DFT results

compound	symmetry	system	functional	formation energy [eV per atom]
NiAl0.233Ga0.767	Pm-3m, #221	disordered solid solution	DFT-r2SCAN	-0.44